formula, case, functional, remark, "binding energy of the F 1s photoemission line (zero at the Fermi level, calibrated using one measured line) [eV]"
bare Pd(111), "F atom (bonded to 3 Pd of the surface) of the adsorbed product of the step WF6 → WF5* + F*, coverage 0.95 per nm²", r²SCAN ΔSCF on r²SCAN+rVV10 geometries, "its lab check passed, but had no case like this; the product may have lower forms", 681.94